Calculated properties

At the r2SCAN level, Ba₃SiO₅ (tribarium silicate) in I4/mcm, No. 140 shows a formation energy of -3.16 eV/atom.
At the r2SCAN level, YMn₆Sn₆ (Y166) in P6/mmm, No. 191 shows a formation energy of -0.19 eV/atom.
At the r2SCAN level, TaRuSi in Ima2, No. 46 shows a formation energy of -0.68 eV/atom.
According to r2SCAN, Ca₆ZrS₈ in Fm3̄m, No. 225 has a formation energy of -2.34 eV/atom.
According to r2SCAN, ZnAl₂S₄ (zinc thioaluminate) in I4̄, No. 82 has a formation energy of -1.21 eV/atom.
According to HSE06+D3, zinc blende beryllium telluride has a formation energy of -0.45 eV/atom.
At the r2SCAN level, CaRhIn2 in Pnma shows a formation energy of -0.63 eV/atom.
According to r2SCAN, LiBaLuS₃ in C2/m, No. 12 has a formation energy of -2.20 eV/atom.
At the r2SCAN level, Hf2Ni2Pd in I4/mmm shows a formation energy of -0.53 eV/atom.
At the r2SCAN level, SnB₂O₃F₂ in P31m, No. 157 shows a formation energy of -2.52 eV/atom.
According to r2SCAN, Pa₃Si in Pm3̄m, No. 221 has a formation energy of -0.32 eV/atom.
At the r2SCAN+U level, huntite-type lanthanum iron borate shows a formation energy of -2.50 eV/atom.